Simulation summary

When AlNbTiC (P-3m1) ((0001) plane strained biaxially by -0.75%) is calculated with DFT-PBE, the density of states within about 0.2 eV of the Fermi level is 0.306 states/eV per atom, the energy relative to the unstrained cell is 1.835 meV/atom and the mean in-plane stress, positive in tension is -2.633 GPa.